First-principles data

## LiSbSn [F4̄3m], wavelength: 300, thickness: 10
DFT (PBE) results
reflectance at 300 nm: 59 %
plasmonic quality −ε1/ε2 at 300 nm: 1.69
lightness L*: 96
redness a*: 0.00
yellowness b*: 2
chroma C*: 2

## Ge₂InY₂ [P4/mbm]
r2SCAN meta-GGA results
reflectance at 300 nm: 54 %
transmittance of daylight through a film 10 nm thick: 23 %
contrast of the reflectance between polarisations at 300 nm: 21 points
ratio of the second-greatest to the greatest of the three principal plasma energies: 0.86

## BiSbTe₂ [P3m1], wavelength: 300, thickness: 10
DFT (PBEsol) results
reflectance at 300 nm: 71 %
plasmonic quality −ε1/ε2 at 300 nm: 1.87
lightness L*: 92
redness a*: 0.00
yellowness b*: 0.00
chroma C*: 0.00